DFT results

We ran r²SCAN on Ba substituting for Cs in CsZn4P3 [P4/mmm] (1 in 4) and found that its lattice constant a is 4.105 Å, its lattice constant c is 9.889 Å, its mean distance from the doped site to its 20 nearest neighbours is 3.878 Å and its change in volume per atom is -2.841 %.
When ordered Ta0.25Nb0.75Ru [P4/mmm] is calculated with r²SCAN, the lattice constant a is 3.048 Å, the lattice constant c is 13.65 Å, the density is 11.31 g/cm³, the mean distance to the nearest neighbour is 2.710 Å and the shortest distance between two atoms is 2.668 Å.
We ran r²SCAN on TiWSi [Pnma] and found that its lattice constant a is 6.714 Å, its lattice constant b is 3.362 Å and its lattice constant c is 8.060 Å.
We ran r²SCAN on Se substituting for As (8-fold site) in Nb4Rh5As5 [I-4] (1 in 15) and found that its lattice constant a is 9.330 Å, its lattice constant c is 5.944 Å, its mean distance from the doped site to its 8 nearest neighbours is 2.792 Å and its change in volume per atom is 0.142 %.
When the Al_{Ge} defect in Sc8Ge3BiTe4 [R-3m] (1 of 6 replaced) is calculated with r²SCAN, the lattice constant a is 8.146 Å, the lattice constant c is 20.28 Å, the mean distance from the doped site to its 6 nearest neighbours is 2.825 Å and the change in volume per atom is 0.550 %.
When YPt2Ga [P63/mmc] is calculated with r²SCAN, the lattice constant a is 4.347 Å, the lattice constant c is 9.116 Å, the density is 12.22 g/cm³, the mean distance to the nearest neighbour is 2.700 Å and the shortest distance between two atoms is 2.622 Å.
We ran r²SCAN on the Ag_{Mo} defect in A15 trimolybdenum silicide [Pm-3n] (1 of 24 replaced) and found that its lattice constant a is 4.900 Å, its mean distance from the doped site to its 14 nearest neighbours is 2.868 Å and its change in volume per atom is 0.619 %.
When the Li_{Ag} defect (site 2 of 2) in AuAg2GeSe4 [I-4] (1 of 8 replaced) is calculated with r²SCAN, the lattice constant a is 5.892 Å, the lattice constant c is 11.68 Å, the mean distance from the doped site to its 4 nearest neighbours is 2.570 Å and the change in volume per atom is -0.679 %.
When the In_{Nb} defect in fergusonite lutetium niobate [C2/c] (1 of 4 replaced) is calculated with PBEsol, the lattice constant a is 7.082 Å, the lattice constant b is 10.79 Å, the lattice constant c is 5.142 Å, the mean distance from the doped site to its 4 nearest neighbours is 2.072 Å and the change in volume per atom is 1.583 %.
When InAuNiSn [C2/m] is calculated with r²SCAN, the lattice constant a is 12.68 Å, the lattice constant b is 4.167 Å, the lattice constant c is 7.180 Å, the density is 10.38 g/cm³, the mean distance to the nearest neighbour is 2.624 Å and the β of the conventional cell is 124.4 °.
When the Hg_{In} defect (6-fold site) in Sr2In [P31m] (1 of 9 replaced) is calculated with r²SCAN, the lattice constant a is 9.335 Å, the lattice constant c is 4.804 Å, the mean distance from the doped site to its 6 nearest neighbours is 3.312 Å and the change in volume per atom is -0.366 %.
We ran PBEsol on In6Ga [C2/m] and found that its lattice constant a is 10.51 Å, its lattice constant b is 4.801 Å and its lattice constant c is 6.813 Å.
When Li substituting for Cd (site 4 of 6) in Cd2STe [Pm] (1 in 12) is calculated with r²SCAN, the lattice constant a is 7.571 Å, the lattice constant b is 4.288 Å, the lattice constant c is 10.89 Å, the mean distance from the doped site to its 4 nearest neighbours is 2.649 Å and the change in volume per atom is -2.217 %.
We ran r²SCAN on Ti4AuGa3 [P4/mmm] and found that its lattice constant a is 2.822 Å, its lattice constant c is 15.82 Å, its density is 7.875 g/cm³, its mean distance to the nearest neighbour is 2.786 Å and its mean distance from Au to its 12 nearest neighbours is 2.855 Å.
When Ga2SeS [Imm2] is calculated with r²SCAN+D3(BJ), the lattice constant a is 3.666 Å, the lattice constant b is 31.70 Å, the lattice constant c is 6.344 Å, the density is 4.512 g/cm³, the mean distance to the nearest neighbour is 2.362 Å and the mean spacing of the layers is 7.926 Å.
We ran r²SCAN on the Se_{At} defect in K2LaO6At [Fm-3m] (1 of 4 replaced) and found that its lattice constant a is 8.597 Å, its mean distance from the doped site to its 6 nearest neighbours is 1.824 Å and its change in volume per atom is -2.492 %.